DFT results

According to LAK ΔSCF on r2SCAN geometries, a Zn atom (with a share of the trapped electrons; neighbours O at 1.87 and 2.07 Å; H at 2.20 Å; nearest metal Ga at 2.32 Å; 1.87 Å from the defect) at an O vacancy holding one H (charge -1; as H on metal; the missing O was bonded to 1 Ga and 2 Zn; nearest metals Zn at 1.9 Å, Ga at 2.0 Å, Zn at 2.1 Å, Ga at 2.6 Å and Zn at 2.9 Å) in InGaZnO4 in the amorphous phase (remark: not checked against measurements; a learned potential made the glass; metals trap two of the electrons, and in HSE06 such forms are almost never as stable as charge +1; includes a lasting rearrangement of the glass; without the cell's charged background, about 0.2 eV higher per unit of positive charge) has a core-level Zn 2p binding-energy shift (relative to its element's mean in the defect-free film) of 0.40 eV.